Calculated properties

zinc telluride ZnTe (#164) | HSE06+D3(BJ) | computed direct band gap: 1.743 eV; vs observed: ZnTe (F-43m): band gap = 2.26 eV (bulk)
GaAlB2N4 (R3m), at 10 GPa | HSE06 | computed bandgap: 3.96 eV
orthorhombic PtSi | LDA | DOS near E$_F$ (about ±0.2 eV): 0.244 states/eV per atom
Zn$_3$Al$_2$ intermetallic (#139) | PET-OMAD-S (machine-learned potential) | isotropic shear modulus μ (Hill approximation): 20.88 GPa | aggregate Young's modulus Y (VRH): 57.80 GPa | elastic stiffness constant C$_{11}$: 114.3 GPa | elastic stiffness constant C$_{12}$: 82.99 GPa | elastic stiffness constant C$_{13}$: 52.82 GPa | elastic stiffness constant C$_{33}$: 141.4 GPa
Rb3TeO3F3 (R3) | r2SCAN+D4 | computed bandgap: 3.54 eV
D022 TaAl$_3$ (#139) | optB86b-vdW (remark: without LO-TO splitting) | highest Γ-point phonon frequency: 353 cm-1
W4Cu (I4/mmm) | MACE-MPA-0 (machine-learned potential) | atomic volume: 15.3 Å3/atom
PrIrPt intermetallic (#74), -3% uniaxial strain along [100] | MVS | DOS near E$_F$ (about ±0.2 eV): 0.908 states/eV per atom | spin polarization around the Fermi energy: 38.19 % | largest local magnetic moment (spin contribution): 2.014 Bohr magnetons